SevenNet-l3i5 (machine-learned potential) run on tetragonal V2Ru (space group P4/mmm) finished: elastic constant C44 = 38.51 GPa, Poisson's ratio (Hill average) = 0.407, longitudinal speed of sound in a polycrystal = 5.977 km/s, transverse speed of sound in a polycrystal = 2.363 km/s, elastic Debye temperature = 335.0 K
PET-OMat-S (machine-learned potential) run on Mg2Sc2Cu3Zn (space group P-4m2) finished: elastic constant C44 = 49.90 GPa, Poisson's ratio (Hill average) = 0.307, longitudinal speed of sound in a polycrystal = 4.900 km/s, transverse speed of sound in a polycrystal = 2.588 km/s, elastic Debye temperature = 337.2 K
HSE06 hybrid DFT run on cubic ScMnRhPt (space group F-43m) finished: elastic constant C44 = 88.28 GPa, largest spin moment on one atom = 4.383 μB, Poisson's ratio (Hill average) = 0.377
DFT-LDA run on rhombohedral LiAgTaNbO6 (space group R3) finished: elastic constant C44 = 62.41 GPa, highest zone-centre vibration of the computed cell = 907.6 cm⁻¹, energy of mixing from LiAgTa2O6 and LiAgNb2O6 in the R3 structure = 0.613 meV/atom, Poisson's ratio (Hill average) = 0.311, longitudinal speed of sound in a polycrystal = 5.756 km/s, transverse speed of sound in a polycrystal = 3.017 km/s
MACE-MPA-0 (machine-learned potential) run on rhombohedral HfSn3S5Se3 (space group R3m) finished: elastic constant C44 = 17.91 GPa, Poisson's ratio (Hill average) = 0.242, longitudinal speed of sound in a polycrystal = 3.461 km/s, transverse speed of sound in a polycrystal = 2.019 km/s, elastic Debye temperature = 227.2 K
PET-OMat-S (machine-learned potential) run on rhombohedral B3Al2As4Sb (space group R3m) finished: elastic constant C44 = 48.10 GPa, Poisson's ratio (Hill average) = 0.236, Vickers hardness (empirical estimate) = 8.386 GPa, longitudinal speed of sound in a polycrystal = 5.960 km/s, transverse speed of sound in a polycrystal = 3.503 km/s, elastic Debye temperature = 436.0 K
HSE06 hybrid DFT run on CuZnGe (space group F-43m) finished: elastic constant C44 = 39.01 GPa, Poisson's ratio (Hill average) = 0.352, longitudinal speed of sound in a polycrystal = 4.243 km/s, transverse speed of sound in a polycrystal = 2.026 km/s, elastic Debye temperature = 269.4 K
MACE-MPA-0+D3(BJ) (machine-learned potential) run on BaZnSbH (space group P3m1) finished: elastic constant C44 = 39.94 GPa, Poisson's ratio (Hill average) = 0.219, longitudinal speed of sound in a polycrystal = 3.845 km/s, transverse speed of sound in a polycrystal = 2.307 km/s, elastic Debye temperature = 268.6 K
PET-OMat-S (machine-learned potential) run on Ti2N (space group P-31m) finished: elastic constant C44 = 96.75 GPa, Poisson's ratio (Hill average) = 0.268, longitudinal speed of sound in a polycrystal = 8.136 km/s, transverse speed of sound in a polycrystal = 4.579 km/s, elastic Debye temperature = 657.1 K
MACE-MPA-0 (machine-learned potential) run on tetragonal CaCoRuGe2 (space group I-4m2) finished: elastic constant C44 = 48.08 GPa, Poisson's ratio (Hill average) = 0.283, longitudinal speed of sound in a polycrystal = 4.903 km/s, transverse speed of sound in a polycrystal = 2.699 km/s, elastic Debye temperature = 344.3 K
PET-OMat-S (machine-learned potential) run on rhombohedral PdAuCu2 (space group R3m) finished: elastic constant C44 = 37.26 GPa, Poisson's ratio (Hill average) = 0.373, longitudinal speed of sound in a polycrystal = 4.013 km/s, transverse speed of sound in a polycrystal = 1.805 km/s, elastic Debye temperature = 248.8 K
PET-OMat-S (machine-learned potential) run on HfZrSn (space group I4mm) finished: elastic constant C44 = 79.42 GPa, Poisson's ratio (Hill average) = 0.327
MACE-MPA-0 (machine-learned potential) run on Mo2RhC (space group P63/mmc) finished: elastic constant C44 = 109.6 GPa, Poisson's ratio (Hill average) = 0.320, longitudinal speed of sound in a polycrystal = 5.644 km/s, transverse speed of sound in a polycrystal = 2.902 km/s, elastic Debye temperature = 413.7 K
PET-MAD-S 1.6 (machine-learned potential) run on CaMoN2 (space group P63/mmc) finished: elastic constant C44 = 155.4 GPa, Poisson's ratio (Hill average) = 0.215, longitudinal speed of sound in a polycrystal = 8.390 km/s, transverse speed of sound in a polycrystal = 5.053 km/s, elastic Debye temperature = 742.3 K
SevenNet-0 (machine-learned potential) run on tetragonal ordered SrGa0.5Al3.5 (space group P-4m2) finished: elastic constant C44 = 13.11 GPa, Poisson's ratio (Hill average) = 0.373, longitudinal speed of sound in a polycrystal = 4.542 km/s, transverse speed of sound in a polycrystal = 2.044 km/s, elastic Debye temperature = 243.6 K
PET-MAD-S 1.6 (machine-learned potential) run on trigonal In5AlP4As2 (space group P3m1) finished: elastic constant C44 = 25.38 GPa, Poisson's ratio (Hill average) = 0.295, Vickers hardness (empirical estimate) = 4.638 GPa, longitudinal speed of sound in a polycrystal = 4.734 km/s, transverse speed of sound in a polycrystal = 2.552 km/s, elastic Debye temperature = 287.5 K
GGA-PBEsol run on MgCd3Hg2Te6 (space group P3m1) finished: elastic constant C44 = 10.71 GPa, Poisson's ratio (Hill average) = 0.353, longitudinal speed of sound in a polycrystal = 3.056 km/s, transverse speed of sound in a polycrystal = 1.455 km/s, elastic Debye temperature = 150.1 K
PET-MAD-S 1.6+D3(BJ) (machine-learned potential) run on tetragonal LiGaSe2 (space group P-4m2) finished: elastic constant C44 = 20.92 GPa, Poisson's ratio (Hill average) = 0.294, longitudinal speed of sound in a polycrystal = 4.007 km/s, transverse speed of sound in a polycrystal = 2.165 km/s, elastic Debye temperature = 254.5 K
SevenNet-l3i5 (machine-learned potential) run on LiAlSn2O6 (space group R3) finished: elastic constant C44 = 74.80 GPa, highest zone-centre vibration of the computed cell = 674.5 cm⁻¹, Poisson's ratio (Hill average) = 0.237, longitudinal speed of sound in a polycrystal = 6.455 km/s, transverse speed of sound in a polycrystal = 3.789 km/s, elastic Debye temperature = 562.3 K
SevenNet-0+D3(BJ) (machine-learned potential) run on rhombohedral LiGaSn2O6 (space group R3) finished: elastic constant C44 = 70.55 GPa, Poisson's ratio (Hill average) = 0.286, longitudinal speed of sound in a polycrystal = 6.232 km/s, transverse speed of sound in a polycrystal = 3.412 km/s, elastic Debye temperature = 507.8 K
optPBE-vdW run on tetragonal Ba2SrNP (space group P4/mmm) finished: elastic constant C44 = 29.07 GPa, Poisson's ratio (Hill average) = 0.221, longitudinal speed of sound in a polycrystal = 4.285 km/s, transverse speed of sound in a polycrystal = 2.565 km/s, elastic Debye temperature = 272.7 K
PET-OMat-S (machine-learned potential) run on rhombohedral B2Ga2Al3P7 (space group R3m) finished: elastic constant C44 = 49.20 GPa, Poisson's ratio (Hill average) = 0.251, Vickers hardness (empirical estimate) = 8.254 GPa, longitudinal speed of sound in a polycrystal = 7.421 km/s, transverse speed of sound in a polycrystal = 4.278 km/s, elastic Debye temperature = 537.4 K
HSE06 hybrid DFT run on hexagonal MoRhNi (space group P6_3/mmc) (remark: doubtful) finished: elastic constant C44 = 66.23 GPa, Poisson's ratio (Hill average) = 0.359, longitudinal speed of sound in a polycrystal = 5.904 km/s, transverse speed of sound in a polycrystal = 2.771 km/s, elastic Debye temperature = 392.8 K
GGA-PBEsol run on tetragonal Ga4BSb5 (space group I-4m2) finished: elastic constant C44 = 42.05 GPa, Poisson's ratio (Hill average) = 0.259, Vickers hardness (empirical estimate) = 5.034 GPa, longitudinal speed of sound in a polycrystal = 4.240 km/s, transverse speed of sound in a polycrystal = 2.417 km/s, elastic Debye temperature = 269.5 K